Simulation summary

trigonal Ta5VC4 (P-3m1, no. 164); PBE; calculated band gap: 0.00 eV
Al5PAs4 (I-4m2); GFN1-xTB (tight binding); lowest optical phonon at the zone centre (negative if imaginary): 54.23 cm⁻¹
tetragonal La2RuScO6 (P4/mmm, no. 123); PBEsol; volume: 12.5 Å³/atom
ZrGeO4 (Cmmm); GW (G0W0 from PBEsol); calculated band gap: 2.90 eV